Calculated properties

Calculations on 3R-MoS2 with HSE06 yield a computed minimum vertical band gap of 2.392 eV.

With HSE06, we obtain for the (11-20) facet of Hg4ZnTe5 (space group R3m) (t_film = 9.1 Å) a computed minimum vertical band gap of 1.451 eV.